DFT (r2SCAN) run on Ba3Fe2RuO9 in R-3m finished: density = 6.33 g/cm³, energy above competing phases = 17 meV/atom, cohesive energy = 5.36 eV/atom, states at Fermi level = 0.09 per eV per atom
DFT (r2SCAN) run on NaCu4Se3 in R-3m finished: density = 5.88 g/cm³, energy above competing phases = 24 meV/atom, cohesive energy = 3.42 eV/atom, states at Fermi level = 0.48 per eV per atom
DFT-PBE run on Eu2SnSb2H2 in P-4m2 finished: density = 6.65 g/cm³, energy above competing phases = 58 meV/atom, cohesive energy = 2.95 eV/atom, states at Fermi level = 0.83 per eV per atom
r2SCAN+rVV10 run on CsNaPbO3 in C2/c, #15 finished: density = 6.33 g/cm³, energy above competing phases = 42 meV/atom, cohesive energy = 3.70 eV/atom
r2SCAN+U run on Na5Cr3F14 in P21/c, #14 finished: density = 3.30 g/cm³, energy above competing phases = 6 meV/atom
r2SCAN+U run on MnFe2F6 in P42/mnm finished: density = 4.12 g/cm³, energy above competing phases = 2 meV/atom
DFT (r2SCAN) run on MnIr3 in P63/mmc, #194 finished: density = 18.88 g/cm³, energy above competing phases = 53 meV/atom, cohesive energy = 6.35 eV/atom, states at Fermi level = 0.95 per eV per atom
DFT-PBE run on SrAgAs in P63/mmc, #194 finished: density = 5.87 g/cm³, energy above competing phases = -75 meV/atom, cohesive energy = 3.17 eV/atom, states at Fermi level = 0.005 per eV per atom
DFT (r2SCAN) run on L12 Pt3In finished: density = 17.97 g/cm³, energy above competing phases = -51 meV/atom, cohesive energy = 5.29 eV/atom, states at Fermi level = 0.78 per eV per atom; vs experiment: density = 18.33 g/cm³ (yixunite, given as specific gravity)
DFT-PBE run on TaBe3B2 in P6/mmm, #191 finished: density = 7.45 g/cm³, energy above competing phases = 219 meV/atom, cohesive energy = 5.43 eV/atom, states at Fermi level = 0.32 per eV per atom
DFT-PBE run on ZnIn2S4 in Pbam, #55 finished: density = 4.40 g/cm³, energy above competing phases = 134 meV/atom, cohesive energy = 3.07 eV/atom; vs experiment: ZnIn2S4 ((III)a layered polytype, R3m): density = 4.42 g/cm³
DFT-PBE run on NaHgAs in P63/mmc, #194 finished: density = 6.29 g/cm³, energy above competing phases = 28 meV/atom, cohesive energy = 1.66 eV/atom, states at Fermi level = 0.05 per eV per atom